Simulation summary

r2SCAN with spin-orbit coupling run on 2H-tungsten diselenide finished: bandgap computed using r2SCAN with SOC = 1.25 eV [measured: band gap = 1.2 eV (n-type)]